DFT results

gas-phase reaction AsMe2(NCO) → AsMe2 + NCO; CCSD(T)//PBE0-D3(BJ) (remark: not checked against measurements); bond dissociation enthalpy at 298 K 337.4 kJ/mol
Ni/1T-HfS$_{2}$ monolayer with one upper-face S monovacancy (one Ni atom, no substrate); RPBE on r2SCAN+rVV10 geometries (remark: not checked against measurements); barrier to pass through the sheet from where it lands (from above) 1.83 eV; barrier to pass through the sheet from where it lands (from below) 1.80 eV
acetic acid adsorbed on bare Cu(111), coverage 1.14 per nm², intact; RPA@PBEsol//r2SCAN+rVV10 (remark: this method missed its lab check); adsorption energy (negative if bound) -0.35 eV
wurtzite AlN with 8.33% B on the cation sublattice, ε = +2% (biaxial), (0001) film, Al$_{44}$B$_{4}$N$_{48}$ SQS supercell, collective wurtzite-to-wurtzite inversion via the layered-hexagonal geometry; GGA-PBEsol (remark: not checked against measurements); switching barrier 261.6 meV per formula unit; energy of the reversed state relative to the start, with the dopants left in place 0.1 meV per formula unit
carbon-doped oxide (SiCOH) with two CH3 for every three Si (amorphous Si$_{27}$C$_{18}$O$_{45}$H$_{54}$ model), reaction Si-O + CH3OH → Si-OCH3 + H-O of one molecule with one Si-O bond, site selected as typical, Si–O distance 1.62 Å, first shell of 3 O and 1 C for the attacked Si and 2 Si for the leaving O, Si–O–Si = 150°; PBE0-D3(BJ) on r2SCAN+rVV10 geometries (remark: the glass is a bond-switching model); theoretical gap of the cell at Γ (before the molecule comes) 7.91 eV; theoretical gap of the cell at Γ (with the molecule beside it, before it reacts) 7.65 eV; theoretical gap of the cell at Γ (at the transition state) 7.28 eV; theoretical gap of the cell at Γ (in the product) 7.89 eV
clean TiN (100) facet, reaction Ru(EtCp)(dmpd) → Ru(dmpd)* + EtCp* (Ru(EtCp)(dmpd) = (2,4-dimethylpentadienyl)(ethylcyclopentadienyl)ruthenium) at a full inhibitor layer of ethanol (bound by EtOH → C2H5O* + ½ H2; 6.7 per nm²), cell footprint 1.78 nm², gas pressure set to 10 Pa; transition-state theory on rev-vdW-DF2//r2SCAN+rVV10 (remark: not checked against measurements; a surface atom is drawn up, over an unknown barrier; from a constrained structure, not a true saddle; the final products' energy is unknown; with estimated vibrations); log10 of the net rate per site in s⁻¹, ignoring competing reactions (150 °C) -75.2; log10 of the net rate per site in s⁻¹, ignoring competing reactions (250 °C) -61.1; log10 of the net rate per site in s⁻¹, ignoring competing reactions (350 °C) -51.4
AlN (10$\bar{1}$0) facet with one Al–NH$_{2}$ bond per top Al and one N–H bond per top N, reaction N-AlMeCl* + NH2 → N-AlCl(CH2)* + NH3 (hydrogen abstraction by a radical; following N-H* + AlMe2Cl → N-AlMeCl* + CH4; the grafted Al is bonded to one N and one NH2 of the surface), cell area 0.93 nm²; rev-vdW-DF2//r2SCAN+rVV10 (remark: not checked against measurements); activation barrier (from the adsorbed state) 0.04 eV; transition-state energy (relative to the separated reactants) -0.21 eV; reverse barrier (from the adsorbed products) 0.56 eV; overall barrier (largest rise from any state to a later one, desorption included) 0.25 eV
slab of Si(111) whose top-layer atoms are each capped with one H, etch step (*Si)GeH3 + HF(g) + H2O(g) → *SiH + GeH3F(g) + H2O(g) (HF breaking the last Ge-Si back bond, with H2O as the proton's relay), cell area 1.15 nm²; HSE06-D3(BJ)//r2SCAN+rVV10 (remark: r2SCAN+rVV10 missed its lab check on barriers; the saddle covers only part of the step); activation barrier (from the adsorbed state) 1.96 eV; transition-state energy (relative to the separated reactants) 1.28 eV; reverse barrier (from the adsorbed products) 1.61 eV